First-principles data

r2SCAN+rVV10 run on Ba₆Hf₃O₁₀(O₂)₂ (C2/c) finished: density = 7.37 g/cm³, energy above competing phases = 7 meV/atom, cohesive energy = 6.43 eV/atom
r2SCAN meta-GGA run on CdCoO2 (R-3m) finished: density = 7.51 g/cm³, cohesive energy = 3.97 eV/atom, states at Fermi level = 0.026 per eV per atom
r2SCAN meta-GGA run on BiIrSe (P213) finished: density = 12.49 g/cm³, energy above competing phases = -73 meV/atom, cohesive energy = 4.29 eV/atom [experiment: density 12.82 g/cm³ (pyrite type, 298 K, ordered, X-ray density)]
DFT (PBEsol) run on SrCaCu₄ (Imm2) finished: density = 5.62 g/cm³, states at Fermi level = 0.38 per eV per atom
r2SCAN+rVV10 run on Cu3Tl2S2 (I213) finished: density = 7.77 g/cm³, cohesive energy = 3.54 eV/atom, states at Fermi level = 0.216 per eV per atom
r2SCAN+rVV10 run on ZnAl₆As₄Se₄ (P-42₁m) finished: density = 4.02 g/cm³, energy above competing phases = 10 meV/atom, cohesive energy = 3.92 eV/atom
r2SCAN meta-GGA run on NbIr₃ (P6₃/mmc) finished: density = 18.76 g/cm³, energy above competing phases = 7 meV/atom, cohesive energy = 7.60 eV/atom, states at Fermi level = 0.35 per eV per atom [experiment: NbIr3 (L12, Pm-3m): density 18.8 g/cm³]
r2SCAN+D4 run on Bi₂Pt₂AuTe₄ (Pbca) finished: density = 10.96 g/cm³, energy above competing phases = 139 meV/atom, states at Fermi level = 0.52 per eV per atom
r2SCAN meta-GGA run on LiMgCuAl (F-43m) finished: density = 3.46 g/cm³, energy above competing phases = 5 meV/atom, cohesive energy = 2.90 eV/atom, states at Fermi level = 0.23 per eV per atom
r2SCAN meta-GGA run on Nb2Ge (P-62m) finished: density = 8.36 g/cm³, energy above competing phases = 112 meV/atom, cohesive energy = 5.98 eV/atom, states at Fermi level = 0.98 per eV per atom
r2SCAN meta-GGA run on Ruddlesden-Popper Ba2SnO4 (I4/mmm) finished: density = 6.59 g/cm³, energy above competing phases = -31 meV/atom, cohesive energy = 5.26 eV/atom [experiment: Ba2SnO4 (I4/mmm): density 6.4 g/cm³ (nanostructure, experimental, nanocrystalline powder, hydrostatic in toluene)]
DFT (PBEsol) run on CaYNi2Ga2 (P4mm) finished: density = 5.69 g/cm³, energy above competing phases = 60 meV/atom, states at Fermi level = 0.87 per eV per atom
r2SCAN meta-GGA run on Sc₄O₃N₂ (Cmcm) finished: density = 4.19 g/cm³, energy above competing phases = 97 meV/atom, cohesive energy = 6.81 eV/atom
r2SCAN meta-GGA run on CsZr₃Se₆ (C2/m) finished: density = 4.34 g/cm³, energy above competing phases = -11 meV/atom, cohesive energy = 4.95 eV/atom, states at Fermi level = 0.38 per eV per atom
r2SCAN meta-GGA run on antiperovskite MgCo3C (Pm-3m) finished: density = 6.62 g/cm³, energy above competing phases = 53 meV/atom, cohesive energy = 4.65 eV/atom, states at Fermi level = 0.38 per eV per atom
r2SCAN meta-GGA run on Rb₃Y₆Ni₄Bi₅Se₂ (R3m) finished: density = 5.95 g/cm³, energy above competing phases = 74 meV/atom, cohesive energy = 4.05 eV/atom, states at Fermi level = 0.17 per eV per atom
r2SCAN meta-GGA run on Hf₃S (Cmcm) finished: density = 12.51 g/cm³, energy above competing phases = 95 meV/atom, cohesive energy = 6.29 eV/atom, states at Fermi level = 0.60 per eV per atom
r2SCAN+rVV10 run on RbLiZnS₂ (I-4m2) finished: density = 3.49 g/cm³, energy above competing phases = -42 meV/atom, cohesive energy = 3.39 eV/atom
r2SCAN meta-GGA run on Al2S3 (C2/m) finished: density = 2.65 g/cm³, cohesive energy = 4.42 eV/atom [experiment: Al2S3 (P61): cohesive energy 4.59 eV per atom (heats of formation); Al2S3 (wurtzite): density 2550 kg/m³]
r2SCAN meta-GGA run on Co2MnAl (Fm-3m) finished: density = 7.31 g/cm³, energy above competing phases = 8 meV/atom, cohesive energy = 4.42 eV/atom, states at Fermi level = 0.41 per eV per atom
r2SCAN+rVV10 run on Sr3WN4 (Pmn21) finished: density = 5.44 g/cm³, energy above competing phases = 54 meV/atom, cohesive energy = 5.35 eV/atom
r2SCAN meta-GGA run on Ir₂SnSb₂ (P6₃/mmc) finished: density = 11.80 g/cm³, energy above competing phases = 145 meV/atom, cohesive energy = 4.71 eV/atom, states at Fermi level = 0.38 per eV per atom
r2SCAN+rVV10 run on K₂AlICl₄ (Pbcm) finished: density = 2.40 g/cm³, energy above competing phases = 33 meV/atom, cohesive energy = 3.49 eV/atom
r2SCAN meta-GGA run on Ni5BeGa2B2 (P4/mbm) finished: density = 7.84 g/cm³, energy above competing phases = 149 meV/atom, cohesive energy = 4.73 eV/atom, states at Fermi level = 0.41 per eV per atom